Simulation summary

triclinic H20Si17O7F14 in P1 was studied in r2SCAN+rVV10, where its mass density equals 1.71 g/cm^3, its decomposition energy ΔE_d (compound minus competing phases) equals 32 meV per atom and its cohesive energy E_c equals 4.32 eV per atom.
Within r2SCAN, monoclinic Ca2Pd2In in C2/c is found to have a mass density of 5.89 g/cm^3, a decomposition energy ΔE_d (compound minus competing phases) of -35 meV per atom and an electronic density of states at the Fermi level N(E_F) of 0.28 per eV per atom.
trigonal SrMn2Sb2 in P-3m1 was studied in r2SCAN+rVV10, where its mass density equals 5.27 g/cm^3, its decomposition energy ΔE_d (compound minus competing phases) equals -51 meV per atom and its cohesive energy E_c equals 3.55 eV per atom.
Measurements on Te2SeO7 (Pmn21) find a density of 4.82 g/cm³ (directly measured density, not X-ray). orthorhombic Te2SeO7 in Pmn21 was studied in r2SCAN+D4, where its mass density equals 4.86 g/cm^3 and its decomposition energy ΔE_d (compound minus competing phases) equals 32 meV per atom.
Within r2SCAN, AgZn2 in Fd-3m is found to have a mass density of 8.82 g/cm^3, a decomposition energy ΔE_d (compound minus competing phases) of -6 meV per atom and an electronic density of states at the Fermi level N(E_F) of 0.19 per eV per atom.
MgAlTe2I in P3m1 was studied in r2SCAN+rVV10, where its mass density equals 4.52 g/cm^3, its decomposition energy ΔE_d (compound minus competing phases) equals 19 meV per atom and its cohesive energy E_c equals 3.23 eV per atom.
Within r2SCAN, tetragonal BaTl2Pb2 in I4/mmm is found to have a mass density of 8.95 g/cm^3, a decomposition energy ΔE_d (compound minus competing phases) of 80 meV per atom, a cohesive energy E_c of 2.68 eV per atom and an electronic density of states at the Fermi level N(E_F) of 0.48 per eV per atom.
trigonal TaNbSe2Cl2 in P3m1 was studied in optB86b-vdW, where its mass density equals 6.71 g/cm^3 and its decomposition energy ΔE_d (compound minus competing phases) equals 7 meV per atom.
Within r2SCAN+rVV10, trigonal Bi2Br3Cl3 in P312 is found to have a mass density of 4.80 g/cm^3, a decomposition energy ΔE_d (compound minus competing phases) of 12 meV per atom and a cohesive energy E_c of 2.69 eV per atom.
Within r2SCAN, orthorhombic Sr2IrB in Cmce is found to have a mass density of 5.65 g/cm^3, a cohesive energy E_c of 4.62 eV per atom and an electronic density of states at the Fermi level N(E_F) of 0.66 per eV per atom.
Within r2SCAN, monoclinic TlSnIF2 in Cm is found to have a mass density of 6.09 g/cm^3, a decomposition energy ΔE_d (compound minus competing phases) of 42 meV per atom and a cohesive energy E_c of 3.37 eV per atom.
Within r2SCAN+rVV10, rhombohedral Pb4Bi in R-3m is found to have a mass density of 11.27 g/cm^3, a decomposition energy ΔE_d (compound minus competing phases) of 40 meV per atom, a cohesive energy E_c of 2.95 eV per atom and an electronic density of states at the Fermi level N(E_F) of 0.51 per eV per atom.
Within r2SCAN, orthorhombic ErRe2SiC in Cmcm is found to have a mass density of 12.58 g/cm^3, a decomposition energy ΔE_d (compound minus competing phases) of -16 meV per atom and an electronic density of states at the Fermi level N(E_F) of 0.42 per eV per atom.
Within r2SCAN+rVV10, tetragonal CsHgCl3 in I4/mcm is found to have a mass density of 4.85 g/cm^3, a decomposition energy ΔE_d (compound minus competing phases) of -8 meV per atom and a cohesive energy E_c of 2.59 eV per atom.
Within r2SCAN+rVV10, orthorhombic LuAl in Pbcm is found to have a mass density of 7.78 g/cm^3, a decomposition energy ΔE_d (compound minus competing phases) of -11 meV per atom, a cohesive energy E_c of 4.62 eV per atom and an electronic density of states at the Fermi level N(E_F) of 0.70 per eV per atom.
Within r2SCAN, tetragonal MgTa2O6 in P42/mnm is found to have a mass density of 7.81 g/cm^3, a decomposition energy ΔE_d (compound minus competing phases) of 6 meV per atom and a cohesive energy E_c of 6.99 eV per atom.
Within r2SCAN+D4, monoclinic SiBrCl in P21/m is found to have a mass density of 2.62 g/cm^3 and a decomposition energy ΔE_d (compound minus competing phases) of 61 meV per atom.
tetragonal SrBiI in P4/nmm was studied in PBEsol, where its mass density equals 6.85 g/cm^3 and its electronic density of states at the Fermi level N(E_F) equals 0.19 per eV per atom.
Within r2SCAN+rVV10, tetragonal Sr2SnSe4 in I-42d is found to have a mass density of 4.18 g/cm^3 and a cohesive energy E_c of 4.08 eV per atom.
Within r2SCAN, orthorhombic YSc2Zr2Si3 in Cmcm is found to have a mass density of 4.59 g/cm^3, a decomposition energy ΔE_d (compound minus competing phases) of 38 meV per atom, a cohesive energy E_c of 5.50 eV per atom and an electronic density of states at the Fermi level N(E_F) of 0.54 per eV per atom.
Within r2SCAN, tetragonal RaPd2As in P4/nmm is found to have a mass density of 8.39 g/cm^3, a decomposition energy ΔE_d (compound minus competing phases) of 43 meV per atom, a cohesive energy E_c of 3.87 eV per atom and an electronic density of states at the Fermi level N(E_F) of 0.33 per eV per atom.
orthorhombic CsNb2HO5 in Pna21 (no spin) was studied in r2SCAN, where its mass density equals 4.64 g/cm^3 and its cohesive energy E_c equals 5.78 eV per atom.
Within r2SCAN, hexagonal HoBeSi in P63/mmc is found to have a mass density of 6.51 g/cm^3, a decomposition energy ΔE_d (compound minus competing phases) of -55 meV per atom and an electronic density of states at the Fermi level N(E_F) of 0.39 per eV per atom.
Within r2SCAN, trigonal ZrV2O6Cl2 in P-3m1 is found to have a mass density of 3.01 g/cm^3, a decomposition energy ΔE_d (compound minus competing phases) of -19 meV per atom and a cohesive energy E_c of 5.77 eV per atom.